{"formula": "bare RuAl(110)", "case": "surface Ru atom (bonded to 6 Al and 4 Ru, and to O of the adsorbate; level with the adsorbate-free surface's top heavy atom) beside intact adsorbed Ti(OMe)4, coverage 1.00 per nm²", "xc": "PBEsol ΔSCF on r2SCAN+rVV10 geometries", "remark": "its lab check passed, but had no case like this", "binding energy offset of the ruthenium 3d5/2 photoemission peak from the substrate's own peak [eV]": 0.18}